Simulation summary

monoclinic hafnium(IV) oxide, Tc-for-Hf substitution, spin-1 center in the +1 charge state, symmetry close to C1 by HSE06 => total spin population on the Hf atoms 0.02 electrons, total spin population on the O atoms 0.37 electrons, total spin population on the Tc atoms 1.61 electrons